Computed values

- YCsSeTe (space group R3m): DFT (PBEsol) minimum optical phonon frequency ω_min at the Γ point (imaginary modes negative) 53.15 cm^-1, isotropic average of the lattice thermal conductivity tensor at 300 K 1.726 W/(m·K), 300 K lattice thermal conductivity (LTC) transverse to the c axis 2.054 W/(m·K), κL along the c axis at 300 K 1.071 W/(m·K), directionally averaged lattice thermal conductivity at 300 K without isotope scattering 1.732 W/(m·K)
- GeSiCSn (space group R3m): MS2 (remark: doubtful: it includes the strain energy of another functional's geometry) ΔHf 0.37 eV atom⁻¹
- Ag2SiO3 (space group P21/c): r2SCAN meta-GGA directionally averaged hole effective mass (harmonic mean) 1.836 m_e, G_Hill 14.40 GPa, E_Hill 39.44 GPa, polycrystalline Poisson's ratio ν (Hill average) 0.370, vL (polycrystal) 3.478 km s⁻¹
- Co2HfSi2 (space group I4/mmm): AM05 ΔHf -0.86 eV atom⁻¹
- PtCuMnSc (space group F-43m): rMS-RPBEl density of states N(E) averaged over approximately EF ± 0.2 eV 0.553 states/eV per atom, average band velocity magnitude at EF 5.964 10⁵ m/s, degree of spin polarisation around EF -9.17 %, highest spin moment of any atom 4.066 Bohr magnetons
- Cu2SiO4 (space group I-42d), +1.6% biaxial strain in the (001) plane, other dimensions held: r2SCAN meta-GGA minimum optical phonon frequency ω_min at the Γ point (imaginary modes negative) -43.25 cm^-1
- ordered In0.4Al0.6As0.6P0.4 (space group R3m), -0.5% biaxial strain in the (0001) plane: DFT (PBEsol) minimum optical phonon frequency ω_min at the Γ point (imaginary modes negative) 40.39 cm^-1, mean clamped-ion dielectric constant 10.16, directionally averaged long-wavelength refractive index 3.188
- ordered Hg0.5Cd0.5Se0.5Te0.5 (space group I2_12_12_1): revPBE0 calculated smallest direct gap 1.212 eV
- Ga2Se2Te (space group I4_1md): r2SCAN meta-GGA minimum optical phonon frequency ω_min at the Γ point (imaginary modes negative) 45.03 cm^-1, isotropic average of the lattice thermal conductivity tensor at 300 K 3.047 W/(m·K), 300 K lattice thermal conductivity (LTC) transverse to the c axis 3.109 W/(m·K), κL along the c axis at 300 K 2.923 W/(m·K), directionally averaged lattice thermal conductivity at 300 K without isotope scattering 3.092 W/(m·K)
- CrYF6 (space group Fm-3m), on the lattice of YTiF6: r2SCAN meta-GGA total magnetic moment per atom 0.38 μ_B/atom
- RbZn4P2Bi (space group R-3m): r2SCAN meta-GGA ΔHf -0.25 eV atom⁻¹
- ordered TiVGe0.5Si0.5 (space group P4mm): MACE-MPA-0 (machine-learned potential) volume per atom 14.7 Å³ per atom
- Y2Co2SiGe (space group Imma): PET-OMat-S (machine-learned potential) G_Hill 52.61 GPa, E_Hill 131.3 GPa, highest phonon frequency at q = 0 for the cell used in the calculation 354.1 cm^-1, ΔE_mix vs. P4/nmm YCoSi and P4/nmm YCoGe 1.405 meV per atom, polycrystalline Poisson's ratio ν (Hill average) 0.248, vL (polycrystal) 5.054 km s⁻¹
- LaLuNi6Cu4 (space group P6/mmm): MACE-MPA-0 (machine-learned potential) volume per atom 14.4 Å³ per atom
- VNa3S2Se2 (space group Cmm2): r2SCAN meta-GGA volume per atom 41.4 Å³ per atom
- ordered Sr0.25Ca0.75Te0.25S0.75 (space group Amm2): vdW-DF-cx volume per atom 25.9 Å³ per atom
- Mn3CuN (space group P-4m2), on the lattice of Mn3GaN: SevenNet-0 (machine-learned potential) (remark: doubtful) highest phonon frequency at q = 0 for the cell used in the calculation 542.5 cm^-1
- potassium lanthanum sulfide (space group R-3m), -3% uniaxial strain along [1-100]: PBEsol+D3 minimum optical phonon frequency ω_min at the Γ point (imaginary modes negative) 99.45 cm^-1
- ordered In0.6Al0.4P0.8As0.2 (space group R3m): vdW-DF3-opt1 (remark: doubtful: it includes the strain energy of another functional's geometry) ΔHf -0.34 eV atom⁻¹
- Ga4V2Ti (space group I4/mmm): DFT (PBEsol) (remark: without LO-TO splitting) highest optical phonon frequency at Γ 322 cm^-1
- Ca2Cu2PAs (space group P-6m2), +1.6% uniaxial strain along [1-100]: HSE06 hybrid DFT volume per atom 19.5 Å³ per atom
- AuRhCa2N (space group P4/mmm): PET-OMat-S (machine-learned potential) elastic stiffness constant C44 28.01 GPa, polycrystalline Poisson's ratio ν (Hill average) 0.275, vL (polycrystal) 4.504 km s⁻¹, transverse sound velocity vt of the polycrystalline aggregate 2.509 km s⁻¹, Debye temperature ΘD from the average sound velocity 309.7 K
- Li7O2Cl3 (space group I4/mmm): vdW-DF3-opt1 volume per atom 12.3 Å³ per atom
- Sr2GeN2F2 (space group P-3m1): PET-MAD-S 1.6 (machine-learned potential) G_Hill 11.35 GPa, E_Hill 32.11 GPa, elastic stiffness constant C11 85.82 GPa, elastic stiffness constant C12 40.92 GPa, elastic stiffness constant C13 47.51 GPa, elastic stiffness constant C33 140.8 GPa
- Zn5OSe4 (space group I-4m2): r2SCAN meta-GGA volume per atom 20.0 Å³ per atom
- HfTi2In (space group P4/mmm): DFT-LDA ΔHf -0.20 eV atom⁻¹
- BSi2As (space group I-42d), at 4.5 GPa: HSE06 hybrid DFT relative volume variation -3.542 %
- MoCs2OCl5 (space group I4mm): DFT (PBEsol) volume per atom 29.1 Å³ per atom
- InTa3 (space group P4/mmm), +2.4% biaxial strain in the (100) plane, other dimensions held: DFT (PBEsol) calculated electronic band gap 0.00 eV
- Bi6La3SbAs2 (space group C2/m), -0.5% biaxial strain in the (010) plane: r2SCAN+SOC calculated electronic band gap 0.00 eV
- AgAu3 (space group I4/mmm): HSE06 hybrid DFT calculated electronic band gap 0.00 eV
- ordered CdS0.25Te0.75 (space group I-42m): rMS-RPBEl calculated electronic band gap 0.89 eV